crystal & space group & system & method & remark & result \\
\hline
bare SnO$_2$(110) in the rutile structure & - & ordered monolayer of the thiol C10H5F17S (R-SH → RS* + H*, R = 1H,1H,2H,2H-perfluorodecyl, H* on a surface anion) & rev-vdW-DF2 & this kind of calculation missed its lab check; sensitive to the slab's thickness & SAM packing density with the lowest energy per adsorbate (1.86 vs 2.33 vs 3.11) 1.86 molecules/nm² \\
hexagonal VSi$_2$ & P6$_2$22, no. 180 & V_Si–C complex, C coordinated by 5 Si and 5 V, vacancy formation energy included, C referenced to diamond and removed Si to elemental Si & RPBE on rescaled r2SCAN geometries & not checked against measurements & energy of solution ΔE$_{sol}$ (ZPE not included) 3.12 eV \\
ZrHfO$_4$ & Pc, no. 7 & chromium on the hafnium site (Cr$_{\mathrm{Hf}}$), polar orthorhombic phase, Hf and Zr in alternate (001) planes, charge +1, spin 1/2, about C1 symmetry, nucleus: Zr with 7 O at 2.03 to 2.30 Å, 3.33 Å from the atom with the most spin & PBEsol on HSE06 geometries & hardly checked against measurements for such a metal; may be spin-contaminated; the isotropic part is numerically unsure by about 3 MHz; the isotropic part lacks core polarization & ⁹¹Zr isotropic hyperfine coupling constant -16.2 MHz \\
orthorhombic antipolar HfO$_2$ (space group No. 61, Pbca) containing aluminum on 12.5% and molybdenum on 6.25% of its cation sites & - & σ = 0, single SQS configuration, Hf$_{26}$Al$_4$Mo$_2$O$_{64}$ & r²SCAN & not checked against measurements & ΔE relative to the polar Pca2_1 phase 35.2 meV per formula unit \\
bond-breaking step that turns adsorbed CH$_3$CCH into adsorbed CH$_3$CC plus hydrogen adatom on Co/Si-terminated CoSi$_2$(110) & - & - & harmonic transition-state theory on optB88-vdW//rev-vdW-DF2 & the same calculation in rev-vdW-DF2 missed its lab check on barriers & log10 of the forward rate coefficient in s⁻¹ at 200 °C -4.2; log10 of the forward rate coefficient in s⁻¹ at 300 °C -1.1; log10 of the forward rate coefficient in s⁻¹ at 400 °C 1.1; log₁₀(k_−1/s⁻¹), reverse step, per site with θ = 1 for each reacting adsorbate, T = 300 °C 5.5; reactive sticking coefficient at 300 °C (log10) 0.0 \\
α-cristobalite SiO$_2$(101) surface with 4.9 single silanol groups per nm² & - & band of the O-H stretch of hydrogen-bonded OH bonded to Si (one mode per cell) at the reacting site after the step B-O-H* + HfCl4 → B-O-HfCl3* + HCl (earlier: BCl3 binds at O-H and loses Cl as HCl, then H2O replaces the grafted group's Cl with OH, releasing HCl (twice)), slab model with a cell area of 1.6 nm² & rev-vdW-DF2 & such values missed their lab check in r2SCAN+rVV10; the product may have lower forms & harmonic vibrational wavenumber ν̃ 3212 cm⁻¹ \\
hafnon (HfSiO$_4$) & - & silicon-on-hafnium antisite defect (Si$_{\mathrm{Hf}}$), total magnetization (μB): 2 for q = +2, 1 for q = +1 & HSE & the same atoms are lower as another defect; such energies were too low in their lab check & photon energy of vertical emission on electron capture at charge +2, if radiative 5.74 eV; vertical excitation energy from the VBM to the defect level, initial charge state +2 1.50 eV \\
gaseous GaCl2(hmds) & - & name: (bis(trimethylsilyl)amido)dichlorogallium & G0W0@ωB97X-D3(BJ)//ωB97X-D3(BJ) & not checked against measurements & binding energy of the occupied level numbered 8 from the HOMO, degenerate sets counted once 12.2 eV; binding energy of the occupied level numbered 9 from the HOMO, degenerate sets counted once 12.9 eV; binding energy of the occupied level numbered 10 from the HOMO, degenerate sets counted once 13.0 eV; binding energy of the occupied level numbered 11 from the HOMO, degenerate sets counted once 13.8 eV; binding energy of the occupied level numbered 12 from the HOMO, degenerate sets counted once 14.1 eV; binding energy of the occupied level numbered 13 from the HOMO, degenerate sets counted once 14.5 eV \\
(Be, Ti) co-doped layered hexagonal AlN with 16.7% Be and 16.7% Ti on the cation sites, layers held flat & - & σ = 0, single SQS configuration, Al$_{32}$Be$_8$Ti$_8$N$_{48}$ & GGA-PBEsol & not checked against measurements & energy relative to the wurtzite-type (B4) structure 104.4 meV per formula unit \\
surface reaction AlH(CH$_3$)$_2$(a) → AlH(CH$_3$)(a) + CH$_3$(a) on Al-terminated Al$_3$Ti(110) with I preadsorbed at 6.4 atoms nm⁻² & - & periodic surface cell of 1.4 square nanometres & rev-vdW-DF2 & this method missed its lab check on clean surfaces' barriers; the layer has a lower arrangement that the search missed; the surface itself rearranges; counts from the reactant's rearranged layer; any barrier to entering the layer is left out & saddle-point energy with respect to the gaseous reactant -0.42 eV \\
HCl(ad) → Cl(ad) + H(ad) on the Si-terminated NbSi$_2$(10-12) slab pre-dosed with 3.9 SiCl per nm² & - & periodic surface cell of 1.53 square nanometres & RPBE//rev-vdW-DF2 & not checked against measurements & Δ$_r$E for separately adsorbed species -0.59 eV \\
amorphous 1:2:1 indium-gallium-zinc oxide & - & O atom (bonded to 2 Ga and 2 Zn at 1.93 to 2.15 Å), no defects, quench #7 & r²SCAN & such values missed their lab check; a learned potential made the glass & NQCC C_Q for ¹⁷O -4.20 MHz; electric-field-gradient (EFG) asymmetry η 0.21 \\
oxidative addition of H$_2$O to Ir(hfac)(CO)$_2$ in the gas phase, giving IrH(hfac)(OH)(CO)$_2$ & - & hfac: hexafluoroacetylacetonate & transition-state theory with Eckart tunneling on ωB97M-V//ωB97X-D3(BJ) & this method missed its lab check on rates; may be far slower at low pressure & high-pressure-limit log₁₀(reaction efficiency per collision) at 100 °C -25.8; high-pressure-limit log₁₀(reaction efficiency per collision) at 200 °C -21.3; high-pressure-limit log₁₀(reaction efficiency per collision) at 300 °C -18.3; high-pressure-limit log₁₀(reaction efficiency per collision) at 400 °C -16.2 \\
amorphous In-Zn oxide (In:Zn = 1:2) & - & Zn atom (bonded to 4 O; 3.40 Å from the defect) at interstitial H (charge -1; as H on metal; nearest metals In at 1.9 Å, Zn at 2.0 Å, In at 2.2 Å, In at 3.2 Å and In at 3.2 Å) & LAK on r2SCAN geometries & such values missed their lab check; a learned potential made the glass; usually not the lowest form at this charge & electric quadrupole interaction constant C_Q(⁶⁷Zn) 5.0 MHz \\
entrance-channel complex of the gas-phase Ta(CH$_3$)$_3$Cl$_2$ + CH$_3$CH$_2$OH → Ta(CH$_3$CH$_2$O)(CH$_3$)$_2$Cl$_2$ + CH$_4$ protolysis & - & 2S+1 = 1 & r2SCAN-D4//ωB97X-D3(BJ) & not checked against measurements & 298 K enthalpy referenced to the isolated reactants -31.4 kJ/mol \\
amorphous-phase Nb$_2$O$_5$ & - & reaction Nb-O + HF → Nb-F + H-O of one molecule with one Nb-O bond, a single typical 1.9 Å bond between the attacked Nb (bound to 6 O) and the leaving O (bound to 3 Nb, angles to the bond 106° and 131°) & PBE0-D3(BJ) on r2SCAN+rVV10 geometries & barely checked against measurements; a learned potential made the glass; probably about 0.2 eV too low, to judge by coupled cluster on molecules; the search is unsure in glasses with a metal; the attacked bond doesn't fully break & energy of the transition state with respect to the separated reactants (free molecule and glass) 0.39 eV \\